Computed values

β-Ga2O3 [C2/m], Al on Ga's site next to interstitial O, charge -1, spin 1/2, on the Ga site with 6 O at a mean 2.00 Å, about C1 symmetry by hybrid DFT (HSE06) (remark: this charge is never the stable one) => combined contribution of all aluminum atoms to the net spin magnetisation 0.00 electrons, combined contribution of all gallium atoms to the net spin magnetisation -0.03 electrons, combined contribution of all oxygen atoms to the net spin magnetisation 1.03 electrons
diamond cubic elemental silicon [#227], Co_i-Al_Si associate, 0 charge state, spin-1, near-C_3v symmetry by PBEsol on HSE06 geometries => combined contribution of all aluminum atoms to the net spin magnetisation 0.10 electrons, combined contribution of all cobalt atoms to the net spin magnetisation 1.29 electrons, combined contribution of all silicon atoms to the net spin magnetisation 0.61 electrons
α-aluminum(III) oxide [#167], N_O-C_O associate, charge state +2, total spin 1/2, approximate point group C1 by DD-PBE0 on HSE06 geometries => combined contribution of all aluminum atoms to the net spin magnetisation 0.14 electrons, combined contribution of all carbon atoms to the net spin magnetisation 0.55 electrons, combined contribution of all nitrogen atoms to the net spin magnetisation 0.14 electrons, combined contribution of all oxygen atoms to the net spin magnetisation 0.17 electrons
wurtzite aluminium nitride, point defect Al_N, spin-3/2 defect with charge +1 in a roughly C_3v configuration by PBEsol on HSE06 geometries => combined contribution of all aluminum atoms to the net spin magnetisation 2.12 electrons, combined contribution of all nitrogen atoms to the net spin magnetisation 0.88 electrons
beta-trisilicon tetranitride, C_N-Al_Si associate, defect charge +1, S = 1/2, N position (3 × Si, d_avg = 1.73 Å), ~C1 point symmetry by DD-PBE0 on HSE06 geometries => combined contribution of all aluminum atoms to the net spin magnetisation 0.07 electrons, combined contribution of all carbon atoms to the net spin magnetisation 0.60 electrons, combined contribution of all nitrogen atoms to the net spin magnetisation 0.28 electrons, combined contribution of all silicon atoms to the net spin magnetisation 0.05 electrons
alpha-quartz SiO2 [P3221], Al on Si's site next to a vacancy of O, charge 0, spin 1/2, about C1 symmetry by PBEsol on HSE06 geometries (remark: this charge is never the stable one) => combined contribution of all aluminum atoms to the net spin magnetisation 0.16 electrons, combined contribution of all oxygen atoms to the net spin magnetisation 0.29 electrons, combined contribution of all silicon atoms to the net spin magnetisation 0.55 electrons
hexagonal La2O3 [P-3m1], Al on La's site, charge -1, spin 1/2, about Cs symmetry by PBEsol on HSE06 geometries (remark: the cell is far too small for this state) => combined contribution of all aluminum atoms to the net spin magnetisation 0.00 electrons, combined contribution of all lanthanum atoms to the net spin magnetisation 0.57 electrons, combined contribution of all oxygen atoms to the net spin magnetisation 0.42 electrons
sinoite (disilicon dinitride oxide), Vac_N-Al_Si associate, charge state -1, total spin 1/2, approximate point group C1 by DD-PBE0 on HSE06 geometries => combined contribution of all aluminum atoms to the net spin magnetisation 0.10 electrons, combined contribution of all nitrogen atoms to the net spin magnetisation 0.18 electrons, combined contribution of all oxygen atoms to the net spin magnetisation 0.07 electrons, combined contribution of all silicon atoms to the net spin magnetisation 0.65 electrons
monoclinic hafnium(IV) oxide [#14], F_O-Al_Hf associate, defect charge +1, S = 1/2, O position (3 × Hf, d_avg = 2.08 Å), ~C1 point symmetry by DD-PBE0 on HSE06 geometries (remark: a lower, rearranged state exists) => combined contribution of all aluminum atoms to the net spin magnetisation 0.00 electrons, combined contribution of all fluorine atoms to the net spin magnetisation 0.00 electrons, combined contribution of all hafnium atoms to the net spin magnetisation -0.03 electrons, combined contribution of all oxygen atoms to the net spin magnetisation 1.03 electrons
wurtzite zinc monoxide, Vac_Zn-Al_Zn associate, charge state 0, total spin 1/2, approximate point group C1 by hybrid DFT (HSE06) => combined contribution of all aluminum atoms to the net spin magnetisation 0.00 electrons, combined contribution of all oxygen atoms to the net spin magnetisation 0.98 electrons, combined contribution of all zinc atoms to the net spin magnetisation 0.02 electrons
4H-carborundum [#186], C_i-Al_Si associate, polytype 4H, quasicubic (k) Si lattice site, defect charge 0, total spin 1/2, point group ≈ Cs by PBEsol on HSE06 geometries => combined contribution of all aluminum atoms to the net spin magnetisation 0.00 electrons, combined contribution of all carbon atoms to the net spin magnetisation 0.74 electrons, combined contribution of all silicon atoms to the net spin magnetisation 0.26 electrons
bixbyite diindium trioxide [#206], point defect Al_In, defect charge +1, S = 1/2, In position (6 × O, d_avg = 2.19 Å), ~C2 point symmetry by r2SCAN on HSE06 geometries => combined contribution of all aluminum atoms to the net spin magnetisation -0.01 electrons, combined contribution of all indium atoms to the net spin magnetisation -0.01 electrons, combined contribution of all oxygen atoms to the net spin magnetisation 1.03 electrons
monoclinic zirconium(IV) oxide [#14], point defect Al_Zr, net charge +1, spin quantum number 1, approx. C1 local symmetry by DD-PBE0 on HSE06 geometries (remark: a lower, rearranged state exists) => combined contribution of all aluminum atoms to the net spin magnetisation -0.01 electrons, combined contribution of all oxygen atoms to the net spin magnetisation 2.07 electrons, combined contribution of all zirconium atoms to the net spin magnetisation -0.06 electrons
HfSiO4 (hafnium(IV) silicate) [#141], point defect Al_Si, net charge 0, electron spin 1/2, roughly Cs local symmetry by hybrid DFT (HSE06) (remark: a lower, rearranged state exists) => combined contribution of all aluminum atoms to the net spin magnetisation -0.01 electrons, combined contribution of all hafnium atoms to the net spin magnetisation -0.02 electrons, combined contribution of all oxygen atoms to the net spin magnetisation 1.03 electrons, combined contribution of all silicon atoms to the net spin magnetisation 0.00 electrons